According to r2SCAN with spin–orbit coupling + Boltzmann transport with a constant mean free path, the Ru-Al compound RuAl2 (I4/mmm) (structure optimized with r2SCAN) (remark: the same calculation in r2SCAN missed its lab check; its Fermi surface is small, so slight doping could change this greatly; it has a gap, or nearly one, in some functional, so may be no metal) has an ordinary low-field Hall coefficient R_H for B ∥ a at 295 K (negative for electrons) of 359 ×10⁻¹⁰ m³/C, an ordinary weak-field Hall coefficient at 295 K with the field along the c axis (negative for electron-like carriers) of 84.8 ×10⁻¹⁰ m³/C and a low-field ordinary Hall constant at 295 K, averaged over field directions (positive if hole-like) of 267 ×10⁻¹⁰ m³/C.
At the r2SCAN + Boltzmann transport with electron-phonon scattering level, the Pd-Pb compound Pd3Pb (Pm-3m) (remark: this method missed its lab check on Hall coefficients for a constant mean free path) shows a weak-field ordinary Hall coefficient at 295 K of 80.0 ×10⁻¹⁰ m³/C and a Hall mobility limited by electron-phonon scattering at T = 295 K of 280 cm² V⁻¹ s⁻¹.
At the HSE06 + Boltzmann transport with a constant mean free path level, K2Cu5Te5 (potassium copper telluride) (Cmcm) (r2SCAN-optimized geometry with lattice parameters a < b < c) (remark: the same calculation in r2SCAN missed its lab check; without dispersion, so weakly bound layers or chains may lie too far apart; a component's sign depends on the scattering that is assumed; may not be converged; so anisotropic that a polycrystal's value can lie far from the mean; numerically unsure, as it hardly conducts in one direction) shows an ordinary low-field Hall coefficient R_H for B ∥ a at 295 K (negative for electrons) of 33.5 ×10⁻¹⁰ m³/C, an ordinary R_H at 295 K (H ∥ b, low-field limit, negative if electron-like) of 27.5 ×10⁻¹⁰ m³/C, an ordinary weak-field Hall coefficient at 295 K with the field along the c axis (negative for electron-like carriers) of -0.155 ×10⁻¹⁰ m³/C and a low-field ordinary Hall constant at 295 K, averaged over field directions (positive if hole-like) of 20.3 ×10⁻¹⁰ m³/C.
According to LAK + Boltzmann transport with a constant mean free path, LiAuSn (P63/mmc) (r2SCAN structure) (remark: the same calculation in r2SCAN missed its lab check) has an ordinary low-field Hall coefficient R_H for B ∥ a at 295 K (negative for electrons) of 0.622 ×10⁻¹⁰ m³/C, an ordinary weak-field Hall coefficient at 295 K with the field along the c axis (negative for electron-like carriers) of 4.70 ×10⁻¹⁰ m³/C and a low-field ordinary Hall constant at 295 K, averaged over field directions (positive if hole-like) of 1.98 ×10⁻¹⁰ m³/C.
According to r2SCAN + Boltzmann transport with electron-phonon scattering, the La-Pd compound LaPd (Cmcm) (a < c < b) (remark: this method missed its lab check on Hall coefficients for a constant mean free path) has an ordinary low-field Hall coefficient R_H for B ∥ a at 295 K (negative for electrons) of -1.46 ×10⁻¹⁰ m³/C, an ordinary R_H at 295 K (H ∥ b, low-field limit, negative if electron-like) of 1.12 ×10⁻¹⁰ m³/C, an ordinary weak-field Hall coefficient at 295 K with the field along the c axis (negative for electron-like carriers) of -0.380 ×10⁻¹⁰ m³/C, a low-field ordinary Hall constant at 295 K, averaged over field directions (positive if hole-like) of -0.242 ×10⁻¹⁰ m³/C and a phonon-limited Hall mobility at 295 K from direction-averaged transport coefficients of 1.1 cm² V⁻¹ s⁻¹.
At the PBEsol + Boltzmann transport with a constant relaxation time level, LaPd2Sb2 (lanthanum palladium antimonide) (P4/nmm) (structure optimized with r2SCAN) (remark: the same calculation in r2SCAN missed its lab check on Hall coefficients for a constant mean free path) shows an ordinary low-field Hall coefficient R_H for B ∥ a at 295 K (negative for electrons) of 5.86 ×10⁻¹⁰ m³/C, an ordinary weak-field Hall coefficient at 295 K with the field along the c axis (negative for electron-like carriers) of -2.54 ×10⁻¹⁰ m³/C and a low-field ordinary Hall constant at 295 K, averaged over field directions (positive if hole-like) of 3.06 ×10⁻¹⁰ m³/C.
At the r2SCAN with spin–orbit coupling + Boltzmann transport with a constant mean free path level, Sr2Cu6P5 (strontium copper phosphide) (I4/mmm) (structure optimized with r2SCAN) (remark: the same calculation in r2SCAN missed its lab check) shows an ordinary low-field Hall coefficient R_H for B ∥ a at 295 K (negative for electrons) of 16.1 ×10⁻¹⁰ m³/C, an ordinary weak-field Hall coefficient at 295 K with the field along the c axis (negative for electron-like carriers) of 2.53 ×10⁻¹⁰ m³/C and a low-field ordinary Hall constant at 295 K, averaged over field directions (positive if hole-like) of 11.6 ×10⁻¹⁰ m³/C.
According to RPBE + Boltzmann transport with electron-phonon scattering, the Ta-Pd compound TaPd (P4/nmm) (remark: the same calculation in r2SCAN missed its lab check on Hall coefficients for a constant mean free path; so anisotropic that a polycrystal's value can lie far from the mean) has an ordinary low-field Hall coefficient R_H for B ∥ a at 295 K (negative for electrons) of 2.78 ×10⁻¹⁰ m³/C, an ordinary weak-field Hall coefficient at 295 K with the field along the c axis (negative for electron-like carriers) of 0.077 ×10⁻¹⁰ m³/C, a low-field ordinary Hall constant at 295 K, averaged over field directions (positive if hole-like) of 1.88 ×10⁻¹⁰ m³/C and a phonon-limited Hall mobility at 295 K from direction-averaged transport coefficients of 12 cm² V⁻¹ s⁻¹.
At the PBEsol + Boltzmann transport with a constant relaxation time level, beta1-Cu3Al (Fm-3m) (structure optimized with r2SCAN) (remark: the same calculation in r2SCAN missed its lab check on Hall coefficients for a constant mean free path; the lattice has imaginary phonons at 295 K in one or more functionals) shows a weak-field ordinary Hall coefficient at 295 K of 0.234 ×10⁻¹⁰ m³/C.
At the RPBE + Boltzmann transport with electron-phonon scattering level, the Sr-Hg compound SrHg (Pm-3m) (remark: the same calculation in r2SCAN missed its lab check on Hall coefficients for a constant mean free path) shows a weak-field ordinary Hall coefficient at 295 K of 0.836 ×10⁻¹⁰ m³/C and a Hall mobility limited by electron-phonon scattering at T = 295 K of 3.8 cm² V⁻¹ s⁻¹.
At the r2SCAN with spin–orbit coupling + Boltzmann transport with a constant mean free path level, the Y-Hg compound YHg3 (P6_3/mmc) (structure optimized with r2SCAN) (remark: the same calculation in r2SCAN missed its lab check; the mean Hall coefficient's sign depends on the scattering that is assumed) shows an ordinary low-field Hall coefficient R_H for B ∥ a at 295 K (negative for electrons) of -1.53 ×10⁻¹⁰ m³/C, an ordinary weak-field Hall coefficient at 295 K with the field along the c axis (negative for electron-like carriers) of 1.52 ×10⁻¹⁰ m³/C and a low-field ordinary Hall constant at 295 K, averaged over field directions (positive if hole-like) of -0.516 ×10⁻¹⁰ m³/C.
According to r2SCAN + Boltzmann transport with a constant relaxation time, AgBiO3 (R-3) (r2SCAN structure) (remark: this method missed its lab check on Hall coefficients for a constant mean free path; its Fermi surface is small, so slight doping could change this greatly) has an ordinary low-field Hall coefficient R_H for B ∥ a at 295 K (negative for electrons) of -222 ×10⁻¹⁰ m³/C, an ordinary weak-field Hall coefficient at 295 K with the field along the c axis (negative for electron-like carriers) of -259 ×10⁻¹⁰ m³/C and a low-field ordinary Hall constant at 295 K, averaged over field directions (positive if hole-like) of -234 ×10⁻¹⁰ m³/C.
According to HSE06 + Boltzmann transport with a constant mean free path, Zr3Cu4Si2 (zirconium copper silicide) (P-62m) (structure optimized with r2SCAN) (remark: the same calculation in r2SCAN missed its lab check; a component's sign depends on the scattering that is assumed) has an ordinary low-field Hall coefficient R_H for B ∥ a at 295 K (negative for electrons) of -10.3 ×10⁻¹⁰ m³/C, an ordinary weak-field Hall coefficient at 295 K with the field along the c axis (negative for electron-like carriers) of -3.22 ×10⁻¹⁰ m³/C and a low-field ordinary Hall constant at 295 K, averaged over field directions (positive if hole-like) of -7.92 ×10⁻¹⁰ m³/C.
At the PBEsol + Boltzmann transport with electron-phonon scattering level, the Rh-Hg compound RhHg2 (P4/mmm) (remark: the same calculation in r2SCAN missed its lab check on Hall coefficients for a constant mean free path; may not be converged) shows an ordinary low-field Hall coefficient R_H for B ∥ a at 295 K (negative for electrons) of -0.019 ×10⁻¹⁰ m³/C, an ordinary weak-field Hall coefficient at 295 K with the field along the c axis (negative for electron-like carriers) of -0.412 ×10⁻¹⁰ m³/C, a low-field ordinary Hall constant at 295 K, averaged over field directions (positive if hole-like) of -0.150 ×10⁻¹⁰ m³/C and a phonon-limited Hall mobility at 295 K from direction-averaged transport coefficients of 3.1 cm² V⁻¹ s⁻¹.
At the LAK + Boltzmann transport with a constant relaxation time level, TlCu4Se3 (thallium copper selenide) (P4/mmm) (structure optimized with r2SCAN) (remark: the same calculation in r2SCAN missed its lab check on Hall coefficients for a constant mean free path; the mean Hall coefficient's sign depends on the scattering that is assumed; so anisotropic that a polycrystal's value can lie far from the mean) shows an ordinary low-field Hall coefficient R_H for B ∥ a at 295 K (negative for electrons) of -2.93 ×10⁻¹⁰ m³/C, an ordinary weak-field Hall coefficient at 295 K with the field along the c axis (negative for electron-like carriers) of 3.57 ×10⁻¹⁰ m³/C and a low-field ordinary Hall constant at 295 K, averaged over field directions (positive if hole-like) of -0.761 ×10⁻¹⁰ m³/C.
At the r2SCAN + Boltzmann transport with a constant mean free path level, the La-Ni compound La7Ni3 (P6_3mc) (structure optimized with r2SCAN) (remark: this method missed its lab check; the bands' parts of the mean Hall coefficient nearly cancel, so unequal scattering could change even its sign) shows an ordinary low-field Hall coefficient R_H for B ∥ a at 295 K (negative for electrons) of 2.01 ×10⁻¹⁰ m³/C, an ordinary weak-field Hall coefficient at 295 K with the field along the c axis (negative for electron-like carriers) of -13.4 ×10⁻¹⁰ m³/C and a low-field ordinary Hall constant at 295 K, averaged over field directions (positive if hole-like) of -3.12 ×10⁻¹⁰ m³/C.
According to LAK + Boltzmann transport with a constant relaxation time, shandite-type Ni3In2S2 (structure optimized with r2SCAN) (remark: the same calculation in r2SCAN missed its lab check on Hall coefficients for a constant mean free path; so anisotropic that a polycrystal's value can lie far from the mean) has an ordinary low-field Hall coefficient R_H for B ∥ a at 295 K (negative for electrons) of -1.36 ×10⁻¹⁰ m³/C, an ordinary weak-field Hall coefficient at 295 K with the field along the c axis (negative for electron-like carriers) of 3.48 ×10⁻¹⁰ m³/C and a low-field ordinary Hall constant at 295 K, averaged over field directions (positive if hole-like) of 0.253 ×10⁻¹⁰ m³/C.
According to HSE06 + Boltzmann transport with a constant relaxation time, the Li-Pt compound LiPt7 (Fm-3m) (structure optimized with r2SCAN) (remark: the same calculation in r2SCAN missed its lab check on Hall coefficients for a constant mean free path; the mean Hall coefficient's sign depends on the scattering that is assumed) has a weak-field ordinary Hall coefficient at 295 K of -0.636 ×10⁻¹⁰ m³/C.
According to HSE06 + Boltzmann transport with a constant mean free path, SrPd2Si2 (I4/mmm) (r2SCAN structure) (remark: the same calculation in r2SCAN missed its lab check; a component's sign depends on the scattering that is assumed) has an ordinary low-field Hall coefficient R_H for B ∥ a at 295 K (negative for electrons) of 0.185 ×10⁻¹⁰ m³/C, an ordinary weak-field Hall coefficient at 295 K with the field along the c axis (negative for electron-like carriers) of 0.745 ×10⁻¹⁰ m³/C and a low-field ordinary Hall constant at 295 K, averaged over field directions (positive if hole-like) of 0.372 ×10⁻¹⁰ m³/C.
At the PBEsol + Boltzmann transport with a constant relaxation time level, Mg2Ir5SiB2 (P4/mbm) (structure optimized with r2SCAN) (remark: the same calculation in r2SCAN missed its lab check on Hall coefficients for a constant mean free path; the mean Hall coefficient's sign depends on the scattering that is assumed; so anisotropic that a polycrystal's value can lie far from the mean) shows an ordinary low-field Hall coefficient R_H for B ∥ a at 295 K (negative for electrons) of 3.69 ×10⁻¹⁰ m³/C, an ordinary weak-field Hall coefficient at 295 K with the field along the c axis (negative for electron-like carriers) of 2.33 ×10⁻¹⁰ m³/C and a low-field ordinary Hall constant at 295 K, averaged over field directions (positive if hole-like) of 3.23 ×10⁻¹⁰ m³/C.
According to HSE06 + Boltzmann transport with a constant relaxation time, the Lu-Cu-Sn compound LuCuSn (P6_3/mmc) (structure optimized with r2SCAN) (remark: the same calculation in r2SCAN missed its lab check on Hall coefficients for a constant mean free path; the mean Hall coefficient's sign depends on the scattering that is assumed) has an ordinary low-field Hall coefficient R_H for B ∥ a at 295 K (negative for electrons) of 2.44 ×10⁻¹⁰ m³/C, an ordinary weak-field Hall coefficient at 295 K with the field along the c axis (negative for electron-like carriers) of 4.20 ×10⁻¹⁰ m³/C and a low-field ordinary Hall constant at 295 K, averaged over field directions (positive if hole-like) of 3.03 ×10⁻¹⁰ m³/C.
According to PBEsol + Boltzmann transport with a constant mean free path, the La-Pd-In compound LaPd2In (P6_3/mmc) (structure optimized with r2SCAN) (remark: the same calculation in r2SCAN missed its lab check) has an ordinary low-field Hall coefficient R_H for B ∥ a at 295 K (negative for electrons) of -1.81 ×10⁻¹⁰ m³/C, an ordinary weak-field Hall coefficient at 295 K with the field along the c axis (negative for electron-like carriers) of -1.70 ×10⁻¹⁰ m³/C and a low-field ordinary Hall constant at 295 K, averaged over field directions (positive if hole-like) of -1.77 ×10⁻¹⁰ m³/C.
At the HSE06 + Boltzmann transport with a constant relaxation time level, Ir3Ge7-type molybdenum antimonide (structure optimized with r2SCAN) (remark: the same calculation in r2SCAN missed its lab check on Hall coefficients for a constant mean free path) shows a weak-field ordinary Hall coefficient at 295 K of -1.41 ×10⁻¹⁰ m³/C.
At the HSE06 + Boltzmann transport with a constant relaxation time level, Nb3Ga2 (P4/mbm) (r2SCAN structure) (remark: the same calculation in r2SCAN missed its lab check on Hall coefficients for a constant mean free path; so anisotropic that a polycrystal's value can lie far from the mean) shows an ordinary low-field Hall coefficient R_H for B ∥ a at 295 K (negative for electrons) of 3.97 ×10⁻¹⁰ m³/C, an ordinary weak-field Hall coefficient at 295 K with the field along the c axis (negative for electron-like carriers) of -0.697 ×10⁻¹⁰ m³/C and a low-field ordinary Hall constant at 295 K, averaged over field directions (positive if hole-like) of 2.41 ×10⁻¹⁰ m³/C.
According to r2SCAN with spin–orbit coupling + Boltzmann transport with a constant relaxation time, CsCl-type LiPd (Pm-3m) (r2SCAN structure) (remark: the same calculation in r2SCAN missed its lab check on Hall coefficients for a constant mean free path) has a weak-field ordinary Hall coefficient at 295 K of -1.44 ×10⁻¹⁰ m³/C.
At the HSE06 + Boltzmann transport with a constant relaxation time level, the Ca-Cu-In compound CaCu4In (F-43m) (structure optimized with r2SCAN) (remark: the same calculation in r2SCAN missed its lab check on Hall coefficients for a constant mean free path; the mean Hall coefficient's sign depends on the scattering that is assumed) shows a weak-field ordinary Hall coefficient at 295 K of -0.625 ×10⁻¹⁰ m³/C.
According to r2SCAN + Boltzmann transport with a constant relaxation time, Zr3O (R32) (r2SCAN structure) (remark: this method missed its lab check on Hall coefficients for a constant mean free path; so anisotropic that a polycrystal's value can lie far from the mean) has an ordinary low-field Hall coefficient R_H for B ∥ a at 295 K (negative for electrons) of -10.1 ×10⁻¹⁰ m³/C, an ordinary weak-field Hall coefficient at 295 K with the field along the c axis (negative for electron-like carriers) of 2.32 ×10⁻¹⁰ m³/C and a low-field ordinary Hall constant at 295 K, averaged over field directions (positive if hole-like) of -5.99 ×10⁻¹⁰ m³/C.
According to HSE06 + Boltzmann transport with a constant relaxation time, V3Zn2N (vanadium zinc nitride) (P4_132) (structure optimized with r2SCAN) (remark: the same calculation in r2SCAN missed its lab check on Hall coefficients for a constant mean free path; this method found a gap on its coarse mesh, which may be false) has a weak-field ordinary Hall coefficient at 295 K of -30.6 ×10⁻¹⁰ m³/C.
According to PBEsol + Boltzmann transport with a constant relaxation time, the Sr-Au compound SrAu5 (P6/mmm) (structure optimized with r2SCAN) (remark: the same calculation in r2SCAN missed its lab check on Hall coefficients for a constant mean free path) has an ordinary low-field Hall coefficient R_H for B ∥ a at 295 K (negative for electrons) of -0.375 ×10⁻¹⁰ m³/C, an ordinary weak-field Hall coefficient at 295 K with the field along the c axis (negative for electron-like carriers) of -2.41 ×10⁻¹⁰ m³/C and a low-field ordinary Hall constant at 295 K, averaged over field directions (positive if hole-like) of -1.05 ×10⁻¹⁰ m³/C.
At the r2SCAN with spin–orbit coupling + Boltzmann transport with a constant mean free path level, NbRuB (niobium ruthenium boride) (Pmma) (r2SCAN-relaxed structure, b < c < a) (remark: the same calculation in r2SCAN missed its lab check; a component's sign depends on the scattering that is assumed; so anisotropic that a polycrystal's value can lie far from the mean) shows an ordinary low-field Hall coefficient R_H for B ∥ a at 295 K (negative for electrons) of -0.437 ×10⁻¹⁰ m³/C, an ordinary R_H at 295 K (H ∥ b, low-field limit, negative if electron-like) of -10.7 ×10⁻¹⁰ m³/C, an ordinary weak-field Hall coefficient at 295 K with the field along the c axis (negative for electron-like carriers) of -3.45 ×10⁻¹⁰ m³/C and a low-field ordinary Hall constant at 295 K, averaged over field directions (positive if hole-like) of -4.86 ×10⁻¹⁰ m³/C.
At the HSE06 + Boltzmann transport with a constant relaxation time level, TlCu2Se2 (thallium copper selenide) (I4/mmm) (structure optimized with r2SCAN) (remark: the same calculation in r2SCAN missed its lab check on Hall coefficients for a constant mean free path; so anisotropic that a polycrystal's value can lie far from the mean) shows an ordinary low-field Hall coefficient R_H for B ∥ a at 295 K (negative for electrons) of 1.02 ×10⁻¹⁰ m³/C, an ordinary weak-field Hall coefficient at 295 K with the field along the c axis (negative for electron-like carriers) of 1.93 ×10⁻¹⁰ m³/C and a low-field ordinary Hall constant at 295 K, averaged over field directions (positive if hole-like) of 1.32 ×10⁻¹⁰ m³/C.
According to r2SCAN with spin–orbit coupling + Boltzmann transport with a constant relaxation time, YRu2P2 (yttrium ruthenium phosphide) (I4/mmm) (structure optimized with r2SCAN) (remark: the same calculation in r2SCAN missed its lab check on Hall coefficients for a constant mean free path) has an ordinary low-field Hall coefficient R_H for B ∥ a at 295 K (negative for electrons) of 5.17 ×10⁻¹⁰ m³/C, an ordinary weak-field Hall coefficient at 295 K with the field along the c axis (negative for electron-like carriers) of 2.52 ×10⁻¹⁰ m³/C and a low-field ordinary Hall constant at 295 K, averaged over field directions (positive if hole-like) of 4.29 ×10⁻¹⁰ m³/C.